Computed values

crystal & symmetry & functional & result \\
\hline
Ti2ZnN MAX phase & - & DFT-PBEsol & resistivity ρ at 300 K 32 micro-ohm cm \\
NbRe2Si & Fm-3m, No. 225 & DFT-r2SCAN & volumetric mass density 13.92 g/cm3; crystal binding energy relative to isolated atoms 6.76 eV atom⁻¹; density of states at the Fermi level 0.42 per eV per atom \\